Calculated properties

ordered InSb₀.₅P₀.₅ (space group No. 122), at T = 600 K; r2SCAN+rVV10; 100 × F_cubic/F_harmonic at classical thermal displacements 26; percentage contribution of four-phonon processes to the scattering of heat-carrying phonons 25; percent of lattice heat conduction due to interband phonon tunneling 2
PdMnTeO₆ (space group No. 163), at T = 300 K; r2SCAN+U; 100 × F_cubic/F_harmonic at classical thermal displacements 14; percentage contribution of four-phonon processes to the scattering of heat-carrying phonons 4; percent of lattice heat conduction due to interband phonon tunneling 2
PaPb₂K₃S₆ (space group No. 12), at T = 300 K; r2SCAN+rVV10; 100 × F_cubic/F_harmonic at classical thermal displacements 21; percentage contribution of four-phonon processes to the scattering of heat-carrying phonons 9; percent of lattice heat conduction due to interband phonon tunneling 16
Ta₂Mn₂O₇ (space group No. 12), at T = 300 K; r2SCAN+U; 100 × F_cubic/F_harmonic at classical thermal displacements 15; percentage contribution of four-phonon processes to the scattering of heat-carrying phonons 19; percent of lattice heat conduction due to interband phonon tunneling 23
GaMnCaSrO₅ (space group No. 5), at T = 300 K; r2SCAN+U; 100 × F_cubic/F_harmonic at classical thermal displacements 17; percentage contribution of four-phonon processes to the scattering of heat-carrying phonons 6; percent of lattice heat conduction due to interband phonon tunneling 16
Na2ZnB6O11 (space group C2/c), at 300 K; r²SCAN; 100 × F_cubic/F_harmonic at classical thermal displacements 12; percentage contribution of four-phonon processes to the scattering of heat-carrying phonons 32; percent of lattice heat conduction due to interband phonon tunneling 43
GaTe (space group No. 166), at T = 300 K; r2SCAN+rVV10; 100 × F_cubic/F_harmonic at classical thermal displacements 18; percentage contribution of four-phonon processes to the scattering of heat-carrying phonons 11; percent of lattice heat conduction due to interband phonon tunneling 0.00
monazite PrPO₄, at T = 300 K; r²SCAN; 100 × F_cubic/F_harmonic at classical thermal displacements 13; percentage contribution of four-phonon processes to the scattering of heat-carrying phonons 7; percent of lattice heat conduction due to interband phonon tunneling 8